Calculations on an O atom (bonded to 1 In and 3 Zn; 3.20 Å from the defect) at an O vacancy holding one H (charge +1; as H on metal; the missing O was bonded to 1 In and 2 Zn; nearest metals Zn at 1.8 Å, In at 2.1 Å, Zn at 2.4 Å, Zn at 3.4 Å and Zn at 3.5 Å) in amorphous indium zinc oxide with an atomic In:Zn ratio of 1:1 with HSE06 on r²SCAN geometries (remark: such values missed their lab check; a learned potential made the glass; the structure isn't a minimum in HSE06) yield a ¹⁷O quadrupole coupling constant (C_Q) of 2.76 MHz.
With HSE06, we obtain for N3≡Ga• + SH near the polar-face Si₃N₄/GaN interface (interface 1 (Si₃N₄ on Ga-polar GaN(0001)), 0.6 Å into the GaN) (remark: one site in one model; the passivant also bonds to other atoms; the defect moves or rebonds away from this site; its depth differs with its charge; this method missed its lab check) an isotropic HFCC (14N) of the atom with the largest spin population, charge state +1 of 24.0 MHz.
With HSE06-D3(BJ)//r²SCAN+rVV10, we obtain for the etch step (*Ge)GeHF2 + HCl(g) → *GeH + GeHClF2(g) (HCl breaking the last Ge-Ge back bond) on slab of Ge(111) whose top-layer atoms are each capped with one H (simulation box with 1.25 nm² in-plane area) (remark: not checked against measurements) an E_ads = E(surface + reactant) − E(surface) − E(reactant) of -0.29 eV, a reaction energy from separated reactants to separated products of 0.12 eV, a reaction energy from separated reactants to adsorbed products of -0.13 eV and an energy required to desorb the volatile reaction product of 0.25 eV.
Calculations on one impact of a neutral 25 eV Kr atom on Si(100)-(2×1):Cl with one Cl per dimer Si atom (normal incidence at 0 K, aimed 0.1 Å off the highest Si, the path missing an Cl 1.9 Å above the top by 0.75 Å and a top-level Si by 0.10 Å) with RPBE molecular dynamics (remark: not checked against measurements; one trajectory, not a mean) yield a number of lost slab bonds between the atoms that remain, after relaxing of 4 and a post-relaxation number of new bonds between the remaining slab atoms of 5.
Calculations on Hf(NMe2)4 adsorbed on GaN(10-10), with one OH on each top Ga and one H on each top N (1.01 intact molecules per nm²) with r²SCAN+rVV10 (remark: at best metastable, as a reacted form is lower in r2SCAN+rVV10) yield a net charge of the adsorbed species by Bader partitioning of 0.05 e and a vacuum-level change caused by the adsorbate of 0.16 eV.
With LAK on r²SCAN geometries, we obtain for an O atom (bonded to 3 In and 1 Ga; 3.88 Å from the defect) at interstitial H (charge +1; as a hydroxyl; nearest metals In at 2.5 Å, In at 2.5 Å, Ga at 2.5 Å, Ga at 2.5 Å and In at 2.9 Å) in amorphous In-Ga-Zn oxide (In:Ga:Zn = 2:1:1) (remark: such values missed their lab check; a learned potential made the glass) a ¹⁷O quadrupole coupling constant (C_Q) of 1.44 MHz.
With HSE06, we obtain for the Li_Al-Sc_Al complex in wurtzite aluminum nitride (net charge +1, electron spin 3/2, roughly Cs local symmetry) a net spin magnetization summed over all Al sites of 0.00 electrons, a net spin magnetization summed over all Li sites of 0.12 electrons, a net spin magnetization summed over all N sites of 2.88 electrons and a net spin magnetization summed over all Sc sites of 0.00 electrons.
With PBEsol on r²SCAN geometries, we obtain for Be_Si in trinickel silicide in #221 (remark: not checked against measurements) a dissolution energy of Be with elemental bulk Be and Si as reference states of 1.41 eV.
With r²SCAN with HSE06 band edges, we obtain for interstitial Fe in WO3 in P21/c (remark: a lower state may be missing; a further charge may be stable) a highest stable charge state of 5 e and a lower limit of the stable charge states of 1 e.
With rev-vdW-DF2, we obtain for Hf(CH3O)(MeCp)2(CH3) adsorbed on Hf/N-terminated HfN(100) a Hf-H bond length of the adsorbed species of 2.31 Å, a maximum C-C bond length within the adsorbate of 1.50 Å, a Hf-O bond length of the adsorbed species of 2.18 Å and a C-O bond length of the adsorbed species of 1.42 Å.
Calculations on the Va_As-Hᵢ complex in B3 aluminum arsenide (charge 0, atom: As with 4 Al at 2.47 to 2.53 Å, 3.8 Å from the defect) with HSE06 ΔSCF on r²SCAN geometries (remark: such values missed their lab check; one k-point can split like atoms by about 0.3 eV) yield a change in arsenic 3d binding energy from its perfect-crystal value of 0.13 eV.
With r²SCAN + T-matrix and Boltzmann transport, we obtain for Pᵢ in monoclinic gallia (net charge +5 per defect, number density 1 x 10^20/cm^3, scattering by free charge carriers excluded) (remark: this method missed its lab check on dopants that give free carriers; the defect's scattering is probably a little low; the longest shear waves are probably too slow; rough, as a distortion around the defect is nearly unstable) an average inverse phonon lifetime due to defects at 1 THz of 250 ns⁻¹.
Calculations on a free-standing (100) film of 6 cation layers cut from polar orthorhombic (Pca21) ZrO2 (polar axis c, 1×2 cell, bare, doped with 1 Ca for Zr and 1 O vacancy per 51 Å² cell, dopants in the outermost cation layer) with LDA on r²SCAN+rVV10 geometries (remark: not checked against measurements; the doped film is only metastable) yield a doping energy per Ca atom, rock-salt CaO source and m-ZrO₂ sink of -0.457 eV per Ca and a vacuum-level step change ΔΔE_vac (doped minus undoped, dopant side minus opposite side) of -0.67 eV.
Calculations on Mg-substituted polar orthorhombic HfO₂ with Mg on 3.12% of cation sites and 1.56% of the O sites vacant to compensate it ((001) film, in-plane biaxial strain +2%, a single quasi-random Hf₃₁MgO₆₃ configuration, best (lowest) unconstrained path found for reversing P in 32 f.u.) with r²SCAN+rVV10 (remark: not checked against measurements; the path passes a structure below both polar states; its saddle is one of uniform reversal) yield a ferroelectric switching barrier of 17.4 meV per formula unit.
With r²SCAN+rVV10, we obtain for the band of the O-H stretch of OH bonded to Ga and In (one mode per cell) at the reacting site after the step O-H* + O-HfCl3* → (O)2HfCl2* + HCl (earlier: HfCl4 binds at O-H and loses Cl as HCl) on amorphous InGaZnO₄ surface carrying 6.9 × 10¹⁴ OH/cm² (computational cell 1.2 nm² in area) (remark: such values missed their lab check in r2SCAN+rVV10; one small patch, and a learned potential made the glass; the product may have lower forms) a harm. freq. of 3798 cm⁻¹, an anharmonic wavenumber ν̃_anh (Morse approximation) of 3611 cm⁻¹ and a harmonic wavenumber with deuterium substituted for hydrogen of 2765 cm⁻¹.
Calculations on antipolar HfO₂ (Pbca, No. 61) with 3.12% C occupancy of the anion positions and 3.12% of the O positions unoccupied to compensate (Hf₃₂C₂O₆₀ supercell, zero stress) with r²SCAN+rVV10 yield a mean Bader charge on Hf atoms of 2.69 e, a mean Bader charge on O atoms of -1.37 e and a mean Bader charge on C atoms of -2.00 e.
Calculations on Al-Sb acid hydrolysis TS with H₃O⁺ in water, AlCl₂(H₂O)-SbH₂ cluster model of AlSb (3 further explicit waters, etchant at 1 mol/L, hydrolysis; at this point: Al-Sb breaks and H transfer) with ωB97M-V/SMD//B3LYP-D4 yield an Al-Sb Wiberg bond order (bond to the leaving group) of 0.66, an IAO-derived charge of the aluminum center of 1.01 e and an IAO charge q(Sb) of the leaving atom of 0.13 e.
With PBE0-D3(BJ)//ωB97X-D3(BJ), we obtain for the gas-phase ligand exchange Rh(hfac)(CO)2 + SiH3N(CH3)2 → Rh(N(CH3)2)(CO)2 + SiH3OC(CF3)(CHC(CF3)(O)) (hfac: hexafluoroacetylacetonate) (remark: not checked against measurements) a molar reaction enthalpy Δ_rH at T = 298 K of 143.0 kJ/mol.
With r²SCAN with half a core hole, we obtain for an O atom (neighbours In at 1.97 Å (which has 5 O), In at 2.10 Å (6 O), In at 2.20 Å (5 O)) in a-InGaZnO (In:Ga:Zn = 10:1:1) (pristine structure from quench run 5, 1 eV line broadening, absolute energy scale set by the measured peak of ZnO) (remark: not checked against measurements; a learned potential made the glass) a cross section at the 1st of 3 maxima in the O K-edge NEXAFS spectrum of 0.91 Mb, an O K-edge XAS intensity at the top of peak 2 of 3 (as a cross section) of 0.83 Mb and an O K-edge XANES peak cross-section (peak 3 of 3) of 0.67 Mb.
Calculations on a surface Zr atom (bonded to 6 O, and to Cl of the adsorbate; 1.3 Å below the adsorbate-free surface's top heavy atom; one of 2 alike) beside intact adsorbed BCl3 on bare, unpassivated (-111) surface of the monoclinic polymorph of ZrO₂ (surface coverage 0.75 nm⁻²) with r²SCAN+rVV10 yield a min. Zr-O bond distance of 2.10 Å, a maximum bond distance r_max(Zr–O) of 2.21 Å and a substrate–adsorbate bond distance d(Zr–Cl) of 2.75 Å.
With HSE06 on r²SCAN geometries, we obtain for an O atom (bonded to 2 In and 2 Zn at 2.02 to 2.16 Å) in amorphous indium zinc oxide with an atomic In:Zn ratio of 5:1 (pristine, quenched model 7) (remark: such values missed their lab check; a learned potential made the glass) a ¹⁷O quadrupole coupling constant (C_Q) of 4.53 MHz.
Calculations on Y on Zr's site next to a vacancy of O in HfZrO4 in Pc (on the O site with 1 Hf + 2 Zr neighbours at a mean 2.11 Å, net spin 1 μB at charge +2 and 0 μB at charge +1) with HISS (remark: such values missed their lab check) yield a vertical emission energy for radiative capture of an electron by the defect in charge state +2 of 4.15 eV.
With ωB97M-V//ωB97X-D3(BJ), we obtain for the gas-phase reaction MoCl5 + SiH3OH → Mo(OSiH3)Cl4 + HCl (second reactant: a molecular model of a lone silanol, in its smallest model; surface modeled: silica) (remark: not checked against measurements) a molar reaction enthalpy Δ_rH at T = 298 K of -44.4 kJ/mol, a ΔG_r at 1 bar and 100 °C of -36.6 kJ/mol, a ΔG_r at 1 bar and 200 °C of -34.2 kJ/mol, a ΔG_r at 1 bar and 300 °C of -31.8 kJ/mol and a ΔG_r at 1 bar and 400 °C of -29.4 kJ/mol.
Calculations on Ce_Al in YAl₃N₄ in #8 (ordered-alloy cell, site 2a, N coordination number 4, mean interatomic distance to these N atoms 1.96 Å) with r²SCAN with HSE06 band edges (remark: a charge may not be stable; not checked against measurements) yield a lower limit of the stable charge states of -1 e.